Computed values

amorphous Ga-Zn oxide (Ga:Zn = 2:1), H atom (of a hydroxyl; nearest O at 0.970 and 2.28 Å; its O has Zn at 2.03 Å (which has 4 O), Ga at 2.04 Å (5 O), Zn at 2.15 Å (4 O)) at interstitial H (charge -1; as a hydroxyl; nearest metals Ga at 2.4 Å, Zn at 2.4 Å, Zn at 2.5 Å, Ga at 3.0 Å and Ga at 3.4 Å) by LAK on r2SCAN geometries (remark: such values missed their lab check, which had only other elements; a learned potential made the glass; metals trap two of the electrons; includes a lasting rearrangement of the glass) -> ²H quadrupole coupling constant C_Q 0.287 MHz, asymmetry parameter η of the electric field gradient tensor 0.04
amorphous 5:1:3 indium-gallium-zinc oxide, H atom (of a hydroxyl; nearest O at 0.965 and 2.15 Å; its O has In at 2.20 Å (which has 5 O), In at 2.21 Å (6 O), Zn at 2.38 Å (5 O)) at interstitial H (charge -1; as a hydroxyl; nearest metals Zn at 2.6 Å, Zn at 2.6 Å, In at 2.6 Å, In at 2.6 Å and Ga at 2.7 Å) by HSE06 on r2SCAN geometries (remark: such values missed their lab check, which had only other elements; a learned potential made the glass; metals trap two of the electrons, and in HSE06 such forms are almost never as stable as charge +1; includes a lasting rearrangement of the glass) -> ²H quadrupole coupling constant C_Q 0.302 MHz, asymmetry parameter η of the electric field gradient tensor 0.02
amorphous 1:1:4 indium-gallium-zinc oxide, H atom (of a hydroxyl; nearest O at 0.976 and 2.02 Å; its O has Zn at 1.97 Å (which has 4 O), Zn at 2.08 Å (5 O), Zn at 2.21 Å (5 O)) at interstitial H (charge +1; as a hydroxyl; nearest metals Zn at 2.4 Å, Zn at 2.5 Å, Zn at 2.5 Å, Zn at 2.7 Å and In at 3.2 Å) by r²SCAN (remark: such values missed their lab check, which had only other elements; a learned potential made the glass) -> ²H quadrupole coupling constant C_Q 0.263 MHz, asymmetry parameter η of the electric field gradient tensor 0.03
amorphous InGaZnO4, H atom (neighbours In at 1.79 Å (which has 4 O), In at 2.30 Å (4 O); nearest O at 2.61 and 2.76 Å) at an O vacancy with one H 2.3 Å away (charge -1; as H on metal; the missing O was bonded to 3 In and 1 Ga; the metals nearest to the vacant site are In at 1.9 Å, In at 1.9 Å, Ga at 2.1 Å, In at 2.6 Å and Ga at 3.6 Å) by HSE06 on r2SCAN geometries (remark: such values missed their lab check, which had only other elements; a learned potential made the glass; it may ionize in a larger cell; metals trap two of the electrons, and in HSE06 such forms are almost never as stable as charge +1) -> ²H quadrupole coupling constant C_Q 0.051 MHz, asymmetry parameter η of the electric field gradient tensor 0.22
amorphous indium-gallium oxide (2:1 In:Ga), H atom (neighbours Ga at 1.77 Å (which has 4 O), In at 1.88 Å (5 O); nearest O at 2.42 and 2.50 Å; H at 2.00 Å) at an O vacancy holding two H (charge 0; as two H on metals; the missing O was bonded to 1 In and 2 Ga; nearest metals Ga at 2.0 Å, Ga at 2.1 Å, In at 2.4 Å, In at 2.9 Å and Ga at 3.6 Å) by HSE06 on r2SCAN geometries (remark: such values missed their lab check, which had only other elements; a learned potential made the glass) -> ²H quadrupole coupling constant C_Q 0.049 MHz, asymmetry parameter η of the electric field gradient tensor 0.55
amorphous indium-gallium oxide (1:2 In:Ga), H atom (of a hydroxyl; nearest O at 0.971 and 2.54 Å; its O has Ga at 1.93 Å (which has 5 O), In at 2.41 Å (7 O)) at interstitial H (charge +1; as a hydroxyl; nearest metals Ga at 2.3 Å, In at 2.7 Å, Ga at 3.1 Å, In at 3.3 Å and Ga at 3.3 Å) by HSE06 on r2SCAN geometries (remark: such values missed their lab check, which had only other elements; a learned potential made the glass) -> ²H quadrupole coupling constant C_Q 0.290 MHz, asymmetry parameter η of the electric field gradient tensor 0.07
amorphous In-Ga-Zn oxide (In:Ga:Zn = 3:2:1), H atom (neighbours Zn at 1.70 Å (which has 4 O), Zn at 1.82 Å (5 O); nearest O at 2.56 and 2.63 Å) at interstitial H (charge -1; as H on metal; nearest metals Zn at 1.7 Å, Zn at 1.8 Å, Ga at 3.1 Å, Zn at 3.1 Å and Ga at 3.2 Å) by LAK on r2SCAN geometries (remark: such values missed their lab check, which had only other elements; a learned potential made the glass; usually not the lowest form at this charge) -> ²H quadrupole coupling constant C_Q 0.060 MHz, asymmetry parameter η of the electric field gradient tensor 0.13
amorphous In-Zn oxide (In:Zn = 5:1), H atom (of a hydroxyl; nearest O at 0.992 and 1.79 Å; its O has Zn at 2.02 Å (which has 4 O), In at 2.18 Å (6 O), In at 2.37 Å (6 O)) at interstitial H (charge +1; as a hydroxyl; nearest metals Zn at 2.4 Å, In at 2.6 Å, In at 2.7 Å, In at 3.0 Å and In at 3.1 Å) by r²SCAN (remark: such values missed their lab check, which had only other elements; a learned potential made the glass) -> ²H quadrupole coupling constant C_Q 0.214 MHz, asymmetry parameter η of the electric field gradient tensor 0.06
amorphous In-Zn oxide (In:Zn = 2:1), H atom (neighbours In at 1.81 Å (which has 5 O), Zn at 2.19 Å (4 O); nearest O at 2.47 and 2.59 Å) at interstitial H (charge -1; as H on metal; nearest metals In at 1.8 Å, Zn at 2.2 Å, Zn at 2.5 Å, In at 2.7 Å and In at 3.0 Å) by LAK on r2SCAN geometries (remark: such values missed their lab check, which had only other elements; a learned potential made the glass; usually not the lowest form at this charge; includes a lasting rearrangement of the glass) -> ²H quadrupole coupling constant C_Q 0.050 MHz, asymmetry parameter η of the electric field gradient tensor 0.03
amorphous In-Ga-Zn oxide (In:Ga:Zn = 4:1:1), H atom (neighbours In at 1.84 Å (which has 5 O), In at 2.00 Å (5 O); nearest O at 2.66 and 2.83 Å) at an O vacancy holding one H (charge +1; as H on metal; the missing O was bonded to 3 In; nearest metals In at 2.1 Å, In at 2.2 Å, In at 2.9 Å, In at 3.7 Å and In at 3.7 Å) by r²SCAN (remark: such values missed their lab check, which had only other elements; a learned potential made the glass; the sign means little, as η is near 1) -> ²H quadrupole coupling constant C_Q 0.038 MHz, asymmetry parameter η of the electric field gradient tensor 0.90
amorphous gallium-zinc oxide (5:1 Ga:Zn), H atom (of a hydroxyl; nearest O at 1.007 and 1.55 Å; its O has Ga at 1.91 Å (which has 5 O), Ga at 1.95 Å (3 O)) at interstitial H (charge -1; as a hydroxyl; nearest metals Ga at 2.4 Å, Ga at 2.5 Å, Ga at 2.6 Å, Ga at 2.6 Å and Ga at 2.9 Å) by HSE06 on r2SCAN geometries (remark: such values missed their lab check, which had only other elements; a learned potential made the glass; metals trap two of the electrons; includes a lasting rearrangement of the glass) -> ²H quadrupole coupling constant C_Q 0.172 MHz, asymmetry parameter η of the electric field gradient tensor 0.19
amorphous gallium-zinc oxide (1:5 Ga:Zn), H atom (of a hydroxyl; nearest O at 1.008 and 1.56 Å; its O has Zn at 1.99 Å (which has 4 O), Zn at 2.00 Å (5 O), Zn at 2.07 Å (5 O)) at interstitial H (charge +1; as a hydroxyl; nearest metals Zn at 2.4 Å, Zn at 2.5 Å, Zn at 2.5 Å, Zn at 2.6 Å and Zn at 2.8 Å) by LAK on r2SCAN geometries (remark: such values missed their lab check, which had only other elements; a learned potential made the glass; includes a lasting rearrangement of the glass) -> ²H quadrupole coupling constant C_Q 0.167 MHz, asymmetry parameter η of the electric field gradient tensor 0.04
amorphous indium-zinc oxide (1:5 In:Zn), H atom (of a hydroxyl; nearest O at 0.979 and 2.02 Å; its O has Zn at 2.04 Å (which has 4 O), Zn at 2.05 Å (4 O), In at 2.14 Å (5 O)) at interstitial H (charge +1; as a hydroxyl; nearest metals In at 2.5 Å, Zn at 2.5 Å, Zn at 2.6 Å, Zn at 2.8 Å and Zn at 2.8 Å) by LAK on r2SCAN geometries (remark: such values missed their lab check, which had only other elements; a learned potential made the glass; includes a lasting rearrangement of the glass) -> ²H quadrupole coupling constant C_Q 0.251 MHz, asymmetry parameter η of the electric field gradient tensor 0.06
amorphous indium-zinc oxide (1:3 In:Zn), H atom (neighbours Zn at 1.61 Å (which has 3 O), In at 1.87 Å (4 O); nearest O at 2.42 and 2.54 Å) at interstitial H (charge -1; as H on metal; nearest metals Zn at 1.6 Å, In at 1.9 Å, Zn at 2.7 Å, Zn at 3.0 Å and Zn at 3.1 Å) by r²SCAN (remark: such values missed their lab check, which had only other elements; a learned potential made the glass; usually not the lowest form at this charge) -> ²H quadrupole coupling constant C_Q 0.059 MHz, asymmetry parameter η of the electric field gradient tensor 0.60
amorphous 2:1:1 indium-gallium-zinc oxide, H atom (neighbours In at 1.77 Å (which has 5 O); nearest O at 2.78 and 2.90 Å) at interstitial H (charge -1; as H on metal; nearest metals In at 1.8 Å, In at 2.7 Å, Zn at 2.8 Å, Zn at 2.9 Å and Zn at 3.5 Å) by r²SCAN (remark: such values missed their lab check, which had only other elements; a learned potential made the glass; usually not the lowest form at this charge) -> ²H quadrupole coupling constant C_Q 0.057 MHz, asymmetry parameter η of the electric field gradient tensor 0.01
amorphous 1:3:6 indium-gallium-zinc oxide, H atom (of a hydroxyl; nearest O at 0.997 and 1.61 Å; its O has Zn at 1.98 Å (which has 4 O), Zn at 2.05 Å (4 O), Zn at 2.08 Å (4 O)) at interstitial H (charge +1; as a hydroxyl; nearest metals Zn at 2.4 Å, Zn at 2.4 Å, Zn at 2.5 Å, Ga at 2.6 Å and Zn at 2.6 Å) by HSE06 on r2SCAN geometries (remark: such values missed their lab check, which had only other elements; a learned potential made the glass) -> ²H quadrupole coupling constant C_Q 0.193 MHz, asymmetry parameter η of the electric field gradient tensor 0.02
In₂O₃ (amorphous), H atom (of a hydroxyl; nearest O at 0.983 and 1.76 Å; its O has In at 2.34 Å (which has 6 O), In at 2.37 Å (6 O), In at 2.38 Å (5 O), In at 2.48 Å (6 O)) at interstitial H (charge -1; as a hydroxyl; nearest metals In at 2.4 Å, In at 2.6 Å, In at 2.6 Å, In at 2.9 Å and In at 2.9 Å) by r²SCAN (remark: such values missed their lab check, which had only other elements; a learned potential made the glass; it may ionize in a larger cell; metals trap two of the electrons, and in HSE06 such forms are almost never as stable as charge +1; includes a lasting rearrangement of the glass) -> ²H quadrupole coupling constant C_Q 0.234 MHz, asymmetry parameter η of the electric field gradient tensor 0.01
amorphous 2:3:1 indium-gallium-zinc oxide, H atom (neighbours Ga at 1.64 Å (which has 3 O), In at 1.90 Å (4 O); nearest O at 2.61 and 2.64 Å) at interstitial H (charge -1; as H on metal; nearest metals Ga at 1.6 Å, In at 1.9 Å, Ga at 2.9 Å, In at 3.3 Å and Ga at 3.4 Å) by r²SCAN (remark: such values missed their lab check, which had only other elements; a learned potential made the glass; usually not the lowest form at this charge; includes a lasting rearrangement of the glass) -> ²H quadrupole coupling constant C_Q 0.082 MHz, asymmetry parameter η of the electric field gradient tensor 0.20
amorphous In-Ga-Zn oxide (In:Ga:Zn = 3:1:1), H atom (neighbours In at 1.91 Å (which has 4 O), In at 2.04 Å (5 O); nearest O at 2.72 and 2.77 Å) at an O vacancy holding one H (charge +1; as H on metal; the missing O was bonded to 4 In; nearest metals In at 2.1 Å, In at 2.2 Å, In at 2.6 Å, In at 2.6 Å and In at 3.7 Å) by r²SCAN (remark: such values missed their lab check, which had only other elements; a learned potential made the glass) -> ²H quadrupole coupling constant C_Q 0.046 MHz, asymmetry parameter η of the electric field gradient tensor 0.25
amorphous indium-gallium oxide (1:1 In:Ga), H atom (of a hydroxyl; nearest O at 0.995 and 1.54 Å; its O has In at 2.11 Å (which has 5 O), In at 2.18 Å (5 O), In at 2.27 Å (6 O)) at interstitial H (charge -1; as a hydroxyl; nearest metals Ga at 2.3 Å, Ga at 2.6 Å, In at 2.6 Å, Ga at 2.7 Å and In at 2.7 Å) by LAK on r2SCAN geometries (remark: such values missed their lab check, which had only other elements; a learned potential made the glass; metals trap two of the electrons, and in HSE06 such forms are almost never as stable as charge +1; includes a lasting rearrangement of the glass) -> ²H quadrupole coupling constant C_Q 0.189 MHz, asymmetry parameter η of the electric field gradient tensor 0.07
amorphous 1:2:1 indium-gallium-zinc oxide, H atom (neighbours Ga at 1.58 Å (which has 3 O), Ga at 1.98 Å (4 O); nearest O at 2.35 and 2.54 Å) at an O vacancy with one H 2.4 Å away (charge -1; as H on metal; the missing O was bonded to 3 Ga; the metals nearest to the vacant site are Ga at 1.4 Å, Zn at 2.0 Å, Ga at 2.3 Å, Zn at 3.0 Å and Ga at 3.2 Å) by HSE06 on r2SCAN geometries (remark: such values missed their lab check, which had only other elements; a learned potential made the glass; metals trap two of the electrons, and in HSE06 such forms are almost never as stable as charge +1) -> ²H quadrupole coupling constant C_Q 0.072 MHz, asymmetry parameter η of the electric field gradient tensor 0.34
amorphous indium-gallium oxide (3:1 In:Ga), H atom (neighbours In at 2.10 Å (which has 4 O), In at 2.16 Å (5 O), In at 2.26 Å (5 O); nearest O at 2.72 and 2.91 Å) at an O vacancy holding two H (charge +2; as one H on metal and a hydroxyl; the missing O was bonded to 4 In; nearest metals In at 2.2 Å, In at 2.2 Å, In at 2.2 Å, In at 2.7 Å and In at 3.8 Å) by HSE06 on r2SCAN geometries (remark: such values missed their lab check, which had only other elements; a learned potential made the glass) -> ²H quadrupole coupling constant C_Q -0.022 MHz, asymmetry parameter η of the electric field gradient tensor 0.82
amorphous 10:1:1 indium-gallium-zinc oxide, H atom (neighbours In at 1.79 Å (which has 4 O); nearest O at 2.51 and 2.52 Å) at interstitial H (charge -1; as H on metal; nearest metals In at 1.8 Å, Ga at 2.3 Å, In at 2.9 Å, In at 2.9 Å and In at 3.7 Å) by LAK on r2SCAN geometries (remark: such values missed their lab check, which had only other elements; a learned potential made the glass; usually not the lowest form at this charge) -> ²H quadrupole coupling constant C_Q 0.057 MHz, asymmetry parameter η of the electric field gradient tensor 0.11
amorphous 2:1:3 indium-gallium-zinc oxide, H atom (neighbours Zn at 1.63 Å (which has 3 O), Zn at 1.66 Å (4 O); nearest O at 2.44 and 2.51 Å) at interstitial H (charge -1; as H on metal; nearest metals Zn at 1.6 Å, Zn at 1.7 Å, Zn at 2.8 Å, Zn at 2.8 Å and Ga at 3.0 Å) by r²SCAN (remark: such values missed their lab check, which had only other elements; a learned potential made the glass; usually not the lowest form at this charge) -> ²H quadrupole coupling constant C_Q 0.062 MHz, asymmetry parameter η of the electric field gradient tensor 0.49